Calculated properties

* wurtzite GaN [P63mc], Fe on Ga's site next to Sn on Ga's site, charge 0, spin 2, about Cs symmetry, nucleus: Sn with 4 N at 2.00 to 2.07 Å, part of the defect, 3.25 Å from the atom with the most spin: HSE spin-up minus spin-down electron count in the atom's Voronoi cell 0.001 electrons, s-projected spin magnetization within the atom's PAW sphere -0.001 electrons, l = 1 component of the spin population in the atom's PAW sphere 0.001 electrons, integrated d spin density inside the atomic PAW sphere 0.001 electrons, N_f↑ − N_f↓ in the atom's PAW sphere 0.001 electrons
* CHCN* → CHC* + N* on θ-CuAl2(101) (Al/Cu-terminated): harmonic transition-state theory on optB88-vdW//rev-vdW-DF2 (remark: the same calculation in rev-vdW-DF2 missed its lab check on barriers; the surface itself rearranges) log10(k_f/s⁻¹) at 200 °C 1.8, log10(k_f/s⁻¹) at 300 °C 3.7, log10(k_f/s⁻¹) at 400 °C 5.1, log10(k_rev/s⁻¹) at 300 °C, per site at unit coverages 2.3
* amorphous In-Ga-Zn oxide (In:Ga:Zn = 10:1:1), O atom (bonded to 3 In and 1 Ga at 1.91 to 2.30 Å), defect-free, quenched sample 6: HSE06 on r2SCAN geometries (remark: such values missed their lab check; a learned potential made the glass) ¹⁷O NMR quadrupolar coupling parameter C_Q 3.45 MHz
* barium fluoride [Fm-3m], fluorite structure, uniaxial tension along [110], all other stress components relaxed: r²SCAN Cauchy stress at 15% tensile strain 7.86 GPa
* amorphous-phase TiSi2O6, one Xe atom, lowest-energy solute site in one amorphous cell, centred 2.59 Å from the nearest atom of the solute-free host, minimum solute–host separation r(Xe–O) = 2.99 Å: PBE0-D3(BJ) on r2SCAN+rVV10 geometries (remark: not checked against measurements; a learned potential made the glass; bonds of the glass change; counted from a lower form of the glass) incorporation energy relative to the isolated gas species (negative if bound) 0.46 eV
* gaseous ZnI, name: zinc monoiodide: binary-encounter-Bethe (BEB) theory on G0W0 levels//ωB97X-D3(BJ) (remark: not checked against measurements) total cross section for ionization by electron impact at 70 eV 9.13 Å², total cross section for ionization by electron impact at 100 eV 8.49 Å², total cross section for ionization by electron impact at 200 eV 6.58 Å², total cross section for ionization by electron impact at 500 eV 4.00 Å², total cross section for ionization by electron impact at 1000 eV 2.52 Å²
* clean Ir(111) surface, band of the bend of IrH bonded to 9 Ir (the lower in wavenumber of 2 such; one mode per cell) at the reacting site after the step H2O → OH* + H* (H2O dissociates at a bond to H), computational cell 1.0 nm² in area: r2SCAN+rVV10 (remark: such values missed their lab check in r2SCAN+rVV10; the product may have lower forms) vibrational frequency in the harmonic approximation 402 cm^-1, harmonic freq. (deuterated, H → D) 286 cm^-1
* h-BN [P63/mmc], C on N's site next to C on N's site, at the measured lattice, charge -1, spin 1/2, about C2v symmetry, nucleus: N with 3 B at 1.41 to 1.45 Å, 2.58 Å from the atom with the most spin: HSE smallest-magnitude principal value of the ¹⁴N hyperfine tensor -0.71 MHz, ¹⁴N principal hyperfine coupling constant (middle by magnitude) -0.97 MHz, largest-magnitude principal component of the nitrogen-14 hyperfine interaction -1.73 MHz, core polarisation term of the ¹⁴N isotropic HFCC 0.34 MHz
* Si2Cl6 on hydroxylated w-ZnO(0001) with 5.6 bridge-bonded OH per nm², coverage 0.92 per nm², reacted: split into Si2Cl5 (on O) and Cl (on Zn), 1 Si-Cl bond opened: rev-vdW-DF2//r2SCAN+rVV10 (remark: not checked against measurements; the slab has an unscreened polarization field; other products may be lower) ΔE_ads, reactive, from the gas phase (exothermic < 0) -3.36 eV
* bixbyite In2O3 [Ia-3], Sn on In's site next to interstitial O, charge 0, spin 1/2, on the In site with 6 O at a mean 2.19 Å, about C1 symmetry: HSE (remark: this charge is never the stable one) N↑ − N↓ summed over all In atoms -0.01 electrons, N↑ − N↓ summed over all O atoms 1.02 electrons, N↑ − N↓ summed over all Sn atoms -0.01 electrons
* vanadium nitride [P-6m2], Ge interstitial defect: r²SCAN (remark: not checked against measurements; it pushes an atom of N off its site) heat of solution of Ge from bulk germanium 12.10 eV
* beta-silicon nitride, vanadium dopant on a Si site, charge -2, spin 3/2, about Cs symmetry, nucleus: N with 2 Si at 1.66 Å and 1 V at 2.00 Å, 2.0 Å from the atom with the most spin: r2SCAN on HSE06 geometries ¹⁴N quadrupole coupling constant e²qQ/h 1.31 MHz, spin-up minus spin-down electron count in the atom's Voronoi cell 0.056 electrons
* cleavage of Si-C in Si(OH)3-CF3(aq) under acid hydrolysis by H3O⁺, cluster model of an as-deposited or plasma-exposed low-k dielectric film, associative pathway, 3 additional explicit waters, etchant concentration 1 mol/L: PBE0-D3(BJ)/SMD//B3LYP-D4 (remark: this method missed its lab check; probably too high, as the hydronium must stay beside the bond) ΔG‡ at 25 °C (maximum rise in G from the reactants or any prior minimum) 153.5 kJ mol⁻¹, common logarithm of the transition-state theory (TST) rate per bond per second in 1 molar etchant at 25 °C -14.1
* aqueous Si-N bond scission in Si(OSiH3)(NH2)2-NHSiH3, a silicon oxynitride cluster, by HF in the presence of HCl, 3 extra explicit H2O, [preassociated etchant] = 1 M, associative mechanism: ωB97M-V/SMD//B3LYP-D4 (remark: this method missed its lab check) reactant-complex free energy at 25 °C, referenced to the free reactants -30.2 kJ mol⁻¹, free energy of TS1 with respect to the isolated reactants at 25 °C (Si–F formation with 4 H transfers) -12.2 kJ mol⁻¹, ΔG for forming the first intermediate, an adduct, from the separate reactants at 25 °C -97.8 kJ mol⁻¹, G_rel(TS2) at 25 °C (Si–O bond making, isolated reactants = 0) -68.9 kJ mol⁻¹, free energy of intermediate 2 (an adduct) with respect to the isolated reactants at 25 °C -100.7 kJ mol⁻¹, TS3 Gibbs energy vs. free reactants (3 H transfers, 25 °C) -67.4 kJ mol⁻¹
* B3-type ZnO with cation-site occupancies of 16.7% Li and 16.7% Sc, zero pressure, one Zn32Li8Sc8O48 SQS: r2SCAN+rVV10 effective coordination number of O 4.0, mean bond distance of O to its bonded neighbours 1.972 angstrom
* clean Rh(111) surface, surface Rh atom (bonded to 9 Rh, and to Cl and Si of the adsorbate; 0.1 Å above the adsorbate-free surface's top heavy atom) beside reacted SiHCl3 (split into Cl2Si (on Rh), H (on Rh) and Cl (on Rh)), surface coverage 1.01 nm⁻²: r2SCAN on r2SCAN+rVV10 geometries (remark: other products may be lower) ground-state Bader charge of Rh 0.06 e, final-state partial charge on Rh from Bader analysis, including the charge of the core hole -0.06 e
* clean β-Mo2N(001), ordered monolayer of the thiol C8H18S (R-SH → RS* + ½ H2, R = octyl): rev-vdW-DF2 (remark: this kind of calculation missed its lab check; r2SCAN+rVV10's magnetism here may be an artefact) energetically most favourable coverage on a per-molecule basis, of 3.69 and 5.54 3.69 molecules/nm²
* a-HfO2-coated a-InGaZn4O7, Zn atom (bonded to 4 O at 1.91 to 2.07 Å; 2.3 Å from the defect's centre; 1.5 Å into the amorphous HfO2 from the interface) at an O vacancy (charge +2; 3.1 Å into the amorphous HfO2 from the interface) in a stack: HSE (remark: one small model of the interface; includes a wider rearrangement of the stack) ground-state IAO charge of Zn 1.51 e
* clean Al(111) surface, surface Al atom (bonded to 6 Al, and to N of the adsorbate; 1.3 Å below the adsorbate-free surface's top heavy atom; one of 2 alike) beside reacted NF3 (split into N (on Al) and 3 × F (on Al)), surface coverage 0.91 nm⁻²: r2SCAN on r2SCAN+rVV10 geometries (remark: other products may be lower) ground-state Bader charge of Al 0.80 e, final-state partial charge on Al from Bader analysis, including the charge of the core hole -0.30 e
* hydroxylated monoclinic (-111) HfO2 with surface densities of 2.3 × 10¹⁴ cm⁻² terminal OH, 2.3 × 10¹⁴ cm⁻² bridging OH and 2.3 × 10¹⁴ cm⁻² H2O, N atom (in C6H19HfN3; bonded to H, 2 C and Hf; donating an H bond to O) of reacted Hf(NMe2)4 (split into C6H19HfN3 (with H from the slab, on Hf and O) and C2H7N (with H from the slab, with no bond to the surface)), surface coverage 0.76 nm⁻²: PBEsol ΔSCF on r2SCAN+rVV10 geometries (remark: its lab check passed, but had no case like this; other products may be lower) N 1s binding energy (referenced to the vacuum level of the adsorbate-free surface, calibrated to one measured line) 404.91 eV
* diamond (carbon), substitutional Be complexed with substitutional Mg, charge +1, spin 1/2, about Cs symmetry, nucleus: C with 3 C at 1.47 to 1.51 Å and 1 Mg at 2.06 Å, 2.84 Å from the atom with the most spin: HSE A(¹³C) principal value (smallest in magnitude) 4.69 MHz, ¹³C hyperfine tensor eigenvalue with the second-largest absolute value 5.96 MHz, principal ¹³C hyperfine coupling constant of largest magnitude -50.8 MHz, core contribution to A_iso(¹³C) 22.2 MHz
* the reaction Ru(cymene)(chd)* + O* → Ru(chd)* + cyclo[C(CH(CH3)2)CHCHC(CH3)(O)CHCH]* on Ru(10-15), chd: 1,3-cyclohexadiene, cymene: p-cymene: harmonic transition-state theory on optB88-vdW//rev-vdW-DF2 (remark: the same calculation in rev-vdW-DF2 missed its lab check on barriers; an adsorbate's ring lies on the surface, and has nearly left its metal; the barrier may be far too high, as the path may not begin at the reactant's lowest pose) base-10 logarithm of the per-site forward rate constant in s⁻¹ at 200 °C and unit coverages -17.3, base-10 logarithm of the per-site forward rate constant in s⁻¹ at 300 °C and unit coverages -12.0, base-10 logarithm of the per-site forward rate constant in s⁻¹ at 400 °C and unit coverages -8.3
* the gas-phase protolysis Si(OCH3)4 + CH3CH2OH → Si(OCH2CH3)(OCH3)3 + CH3OH: ωB97M-V//ωB97X-D3(BJ) ΔH of reaction at 298 K -1.6 kJ mol⁻¹, Gibbs free energy change for the reaction at 100 °C and 1 bar -1.6 kJ mol⁻¹, Gibbs free energy change for the reaction at 200 °C and 1 bar -1.5 kJ mol⁻¹, Gibbs free energy change for the reaction at 300 °C and 1 bar -1.4 kJ mol⁻¹, Gibbs free energy change for the reaction at 400 °C and 1 bar -1.3 kJ mol⁻¹
* Al2SiO5/GaN(0001) interface, N atom (bonded to 4 Ga at 1.90 to 2.00 Å; 2.3 Å from the defect's centre; 6.2 Å into the GaN from the interface at the N face (000-1) of GaN) at interstitial H (charge -1; 4.9 Å into the GaN from the interface at the N face (000-1) of GaN) in a stack: HSE06 ΔSCF (remark: atoms' shifts narrowly missed their lab check; one small model of the interface) E_B(N 1s) − ⟨E_B⟩(N 1s inside defect-free GaN) -0.58 eV
* SiO2(101) surface in the α-cristobalite phase with a silanol number of 4.9 OH/nm² (single silanols), etch step (*NH)2(*O)SiF + HF(g) + HF(g) → (*NH)2SiF2 + *OH + HF(g) (HF breaking the Si-O back bond, with a second HF as the proton's relay; NH in place of two of the site's O neighbours), simulation box with 1.63 nm² in-plane area: HSE06-D3(BJ)//r2SCAN+rVV10 (remark: not checked against measurements) E_coads (both molecules before reaction, negative when bound) -1.31 eV, energy of reaction for infinitely separated reactants and products 0.02 eV, reaction energy from separated reactants to separated products at the most favorable site found -0.10 eV, reaction energy from separated reactants to adsorbed products -0.47 eV
* copper [Fm-3m], (100) cleavage with S replacing Cu atoms at the fracture plane, S areal density 3.92 nm⁻², i.e. 1 per 4 in-plane primitive cells, uncharged cell, interlayer spacing 1.79 Å at the cut: r2SCAN+rVV10 on r2SCAN geometries (remark: the same calculation in r2SCAN missed its lab check) change in relaxed cleavage energy per sulfur atom (energy of segregation from the crystal to the cleaved surface, negative means embrittlement) -1.49 eV, relative change in relaxed work of separation with respect to the pure crystal -22.9 %
* the first transition state in the aqueous cleavage of the Si-H bond of SiH(NH2)2-H (a cluster model of hydrogen-rich nitride or polysilazane) by HF, 3 further explicit waters, etchant at 1 mol/L, associative path; at this point: Si-F forms: ωB97M-V/SMD//B3LYP-D4 Wiberg bond index of the Si–H bond to the leaving group 0.90, central Si atomic charge (IAO) 1.25 e, intrinsic atomic orbital (IAO) charge of the departing hydrogen -0.17 e, Wiberg index for the partially formed Si-F bond 0.09
* elementary step CH2* → CH* + H* on the Si-precovered (7.6 per nm²) Si-terminated IrSi(011) surface, axes b < a < c, slab area 1.57 × 10⁻¹⁴ cm² per cell: rev-vdW-DF2 d_TS(C-H), breaking bond 1.77 angstrom, magnitude of the TS imaginary frequency with the slab atoms held fixed 767 cm^-1, Bader charge on the adsorbate in the transition state (net) -1.93 e, ΔZPE‡ (forward) -0.14 eV
* substitutional fluorine impurity (F_O) in an amorphous oxide of In and Zn in the atomic ratio 1:2: HISS (remark: a learned potential made the glass; not checked against measurements; a lower hop is often missed; one hop doesn't show how mobile it is) spread (standard deviation) across sites of the lowest one-hop diffusion barrier of F, charge +1 0.75 eV
* first intermediate in the aqueous cleavage of the Hf-N bond of HfF3-NH2 (a cluster model of the oxidised surface of a nitride of Hf) by HF2⁻, 3 further explicit waters, etchant at 1 mol/L, a path on which the metal first binds the new group; at this point: with the bond whole and a new group other than water on the metal: ωB97M-V/SMD//B3LYP-D4 Wiberg bond index of the Hf–N bond to the leaving group 0.35, central Hf atomic charge (IAO) 1.88 e, intrinsic atomic orbital (IAO) charge of the departing nitrogen -0.81 e, Hf-O WBO (newly formed bond) 0.49
* O vacancy near the o-Hf0.5Zr0.5O2(100)/a-Al2O3 interface, site with 2 Al, 1 Hf and 1 Zr neighbors in amorphous Al2O3, 0.1 Å away from interface 2: HISS (remark: one site in one model; a lower structure may be missing; the same calculation in HSE06 missed its lab check) U_eff (q = +1) -0.33 eV
* freestanding ZrO2 membrane with (101) faces and 6 cation layers, derived from the tetragonal P42/nmc polymorph, indexed on a 3.6 × 3.6 × 5.2 Å cell, with 2 H2O taken up on each face, doped with 1 Al for Zr and 1 interstitial H per 45 Å² cell, dopants in the middle layers: r2SCAN+rVV10 (remark: not checked against measurements; the doped film is only metastable; sensitive to the arrangement of H) magnitude of the doping-induced change in the vacuum-level step 0.11 eV